Simulation summary

Compound & Space group & System & Method & Remark & Result \\
\hline
Ni4AgAuSn2 & P4/mmm, No. 123 & +0.75% (001) biaxial strain & MACE-MPA-0 (machine-learned potential) & - & strain energy per atom 0.242 meV/atom; mean in-plane normal stress in the tension-positive convention 0.360 GPa \\
GeSb2Se4 & - & nanosheet, isotropic in-plane strain of +2% & DFT (LDA) & - & strain energy per atom 6.022 meV/atom; mean in-plane stress (σ_xx + σ_yy)/2 (negative in compression) 2.391 N/m \\
ordered Ge0.2Si0.8 & R-3m, No. 166 & sheared by +3.6% between the [11-20] and [1-100] axes & Tersoff (force field) & - & strain energy per atom 4.846 meV/atom; shear component of the stress tensor 2.096 GPa \\
RuNi3Ge4 & Pm, No. 6 & +1.2% uniaxial strain parallel to [001] & SevenNet-0 (machine-learned potential) & doubtful: it relaxed to a cell whose proportions differ from the given one's by over 8% & strain energy per atom 0.185 meV/atom; σ (uniaxial, tension positive) 0.366 GPa \\